{"formula": "InGeTe₃", "sg": "P3̄1m, #162", "case": "atomically thin sheet, 1L nanosheet", "xc": "r2SCAN+D3(BJ)", "electron effective mass [electron masses]": 0.42}
{"formula": "Cu₃InP₂O₈", "sg": "C2/m, #12", "xc": "r2SCAN meta-GGA", "electron effective mass [electron masses]": 0.57}
{"formula": "MgGa₂Se₂Te₂", "sg": "P1, #1", "xc": "DFT-LDA", "electron effective mass [electron masses]": 0.15}
{"formula": "MgHg₂Te₃", "sg": "Imm2, #44", "xc": "r2SCAN meta-GGA", "electron effective mass [electron masses]": 0.06}
{"formula": "Fr₅HF₄", "sg": "I4/m, #87", "xc": "HSE06 hybrid DFT", "electron effective mass [electron masses]": 0.61}
{"formula": "Zn₄Cd₆SeSTe₈", "sg": "P1, #1", "xc": "DFT (PBEsol)", "electron effective mass [electron masses]": 0.07}
{"formula": "InGa₃Te₂S₂", "sg": "Pm, #6", "xc": "rev-vdW-DF2", "remark": "doubtful: the gap is so narrow that the bands may be inverted", "electron effective mass [electron masses]": 0.28}
{"formula": "RbZnP", "sg": "P63/mmc", "xc": "PBEsol+U", "electron effective mass [electron masses]": 0.13}
{"formula": "Mg₂Cd₄TeSe₅", "sg": "P1, #1", "xc": "DFT (PBEsol)", "electron effective mass [electron masses]": 0.11}
{"formula": "HfSnS4", "sg": "C2/c", "xc": "r2SCAN+rVV10", "electron effective mass [electron masses]": 0.60}
{"formula": "ZrS₂", "sg": "R3̄m, #166", "case": "atomically thin sheet, 2 monolayers", "xc": "HISS", "electron effective mass [electron masses]": 0.48}
{"formula": "Ba₄Na₄Se₃SF₄", "sg": "I4mm, #107", "xc": "DFT (PBEsol)", "electron effective mass [electron masses]": 0.33}
{"formula": "Li₂TlAsSe₂S₂", "sg": "Fmm2, #42", "xc": "HSE06 hybrid DFT", "electron effective mass [electron masses]": 0.90}
{"formula": "Sn₃PtS₈", "sg": "P2/m, #10", "xc": "DFT-LDA", "remark": "doubtful", "electron effective mass [electron masses]": 0.75}
{"formula": "AlAsO4", "sg": "P21", "xc": "r2SCAN+D4", "electron effective mass [electron masses]": 0.54}
{"formula": "KCdFBrCl", "sg": "Pm, #6", "xc": "DFT (PBEsol)", "electron effective mass [electron masses]": 0.44}
{"formula": "Na₃Ba₂CaSb₂Bi", "sg": "Amm2, #38", "xc": "r2SCAN meta-GGA", "electron effective mass [electron masses]": 0.35}
{"formula": "ordered Hf₀.₅Zr₀.₅Cl₄", "sg": "P2, #3", "xc": "r2SCAN+D3(BJ)", "remark": "doubtful", "electron effective mass [electron masses]": 6.00}
{"formula": "CdMn₂Br₆", "sg": "P3̄1m, #162", "xc": "LAK", "remark": "doubtful", "electron effective mass [electron masses]": 1.85}
{"formula": "InGa₂P₂Sb", "sg": "Cm, #8", "xc": "SCAN+rVV10", "electron effective mass [electron masses]": 0.06}
{"formula": "Rb₂CdNiF₆", "sg": "Fm3̄m, #225", "xc": "LMBJ", "remark": "not the ground state", "electron effective mass [electron masses]": 0.63}
{"formula": "Mg₂Hg₂TeSe₃", "sg": "Pm, #6", "xc": "GLLB-SC", "electron effective mass [electron masses]": 0.13}
{"formula": "MgScGaSe₄", "sg": "P222, #16", "xc": "LAK", "electron effective mass [electron masses]": 0.41}
{"formula": "Te₂As₂S", "sg": "R3̄m, #166", "xc": "rVV10", "electron effective mass [electron masses]": 0.08}
{"formula": "Ti2Ru3BiSb", "sg": "Cm", "xc": "r2SCAN meta-GGA", "remark": "doubtful", "electron effective mass [electron masses]": 0.69}
{"formula": "Hf2ZrS3Se3", "sg": "P31m", "xc": "optB86b-vdW", "electron effective mass [electron masses]": 0.55}
{"formula": "Zn3STe2", "sg": "Imm2", "xc": "BEEF-vdW", "electron effective mass [electron masses]": 0.11}
{"formula": "ScBi₃S₆", "sg": "P2₁/m, #11", "xc": "HSEsol+SOC", "electron effective mass [electron masses]": 0.53}
{"formula": "KNaTaNbO6", "sg": "Pmmm", "xc": "rMGGAC", "electron effective mass [electron masses]": 0.43}
{"formula": "RbKNa₂Se₂", "sg": "P4mm, #99", "xc": "DFT (PBEsol)", "electron effective mass [electron masses]": 0.24}
{"formula": "SrAs₂S₆", "sg": "P3̄1m, #162", "xc": "HSE12", "electron effective mass [electron masses]": 0.53}
{"formula": "ordered PbS₀.₂Te₀.₈", "sg": "R3̄m, #166", "xc": "DFT-LDA", "remark": "doubtful", "electron effective mass [electron masses]": 0.12}